amorphous InGaZnO4 quenched at 270 K/ps, Ga atom (bonded to 4 O; 3.81 Å from the defect) at interstitial H (charge +1; as a hydroxyl; nearest metals Zn at 2.3 Å, Zn at 2.4 Å, Ga at 2.5 Å, Ga at 2.8 Å and In at 3.2 Å) by r²SCAN (remark: not checked against measurements; a learned potential made the glass; without the cell's charged background, about 0.2 eV higher per unit of positive charge; with the core hole its sign may differ) => initial-state Ga 1s binding-energy shift (relative to its element's mean in the defect-free film) 0.39 eV, initial-state Ga 1s binding-energy shift (relative to the same atom without the defect) -0.12 eV
amorphous Ga2O3 (a-Ga2O3), Ga atom (bonded to 5 O; 3.35 Å from the defect) at an O vacancy holding one H (charge -1; as H on metal; the missing O was bonded to 3 Ga; nearest metals Ga at 1.7 Å, Ga at 1.9 Å, Ga at 2.2 Å, Ga at 2.7 Å and Ga at 3.2 Å) by r²SCAN (remark: not checked against measurements; a learned potential made the glass; metals trap two of the electrons, and in HSE06 such forms are almost never as stable as charge +1; without the cell's charged background, about 0.2 eV higher per unit of positive charge; with the core hole its sign may differ) => initial-state Ga 1s binding-energy shift (relative to its element's mean in the defect-free film) -0.10 eV, initial-state Ga 1s binding-energy shift (relative to the same atom without the defect) 0.08 eV
amorphous mixed oxide of indium, gallium and zinc in the atomic proportions 1:3:2, Ga atom (bonded to 4 O; 3.18 Å from the defect) at interstitial H (charge +1; as a hydroxyl; nearest metals Zn at 2.5 Å, In at 2.7 Å, Zn at 2.8 Å, Ga at 3.0 Å and Zn at 3.0 Å) by r²SCAN (remark: not checked against measurements; a learned potential made the glass; without the cell's charged background, about 0.2 eV higher per unit of positive charge; with the core hole its sign may differ) => initial-state Ga 1s binding-energy shift (relative to its element's mean in the defect-free film) -0.10 eV, initial-state Ga 1s binding-energy shift (relative to the same atom without the defect) 0.03 eV
amorphous mixed oxide of indium, gallium and zinc in the atomic proportions 1:1:2, Ga atom (neighbours O at 1.82, 1.83 and 1.85 Å; H at 1.67 Å; nearest metal Zn at 2.97 Å; 1.67 Å from the defect) at an O vacancy holding one H (charge -1; as H on metal; the missing O was bonded to 1 Ga and 2 Zn; nearest metals Ga at 1.8 Å, Zn at 2.0 Å, Zn at 2.6 Å, Zn at 3.2 Å and Zn at 3.7 Å) by r²SCAN (remark: not checked against measurements; a learned potential made the glass; it may ionize in a larger cell; metals trap two of the electrons, and in HSE06 such forms are almost never as stable as charge +1; includes a lasting rearrangement of the glass; without the cell's charged background, about 0.2 eV higher per unit of positive charge; with the core hole its sign may differ) => initial-state Ga 1s binding-energy shift (relative to its element's mean in the defect-free film) 0.54 eV, initial-state Ga 1s binding-energy shift (relative to the same atom without the defect) 0.67 eV
amorphous In-Ga oxide (In:Ga = 1:2), Ga atom (bonded to 4 O and 1 H; to 5 O without the defect; 1.91 Å from the defect) at an O vacancy holding two H (charge 0; as two H on metals; the missing O was bonded to 4 Ga; nearest metals Ga at 1.6 Å, Ga at 2.1 Å, Ga at 2.3 Å, Ga at 2.3 Å and Ga at 3.2 Å) by r²SCAN (remark: not checked against measurements; a learned potential made the glass; with the core hole its sign may differ) => initial-state Ga 1s binding-energy shift (relative to its element's mean in the defect-free film) 0.24 eV, initial-state Ga 1s binding-energy shift (relative to the same atom without the defect) 0.18 eV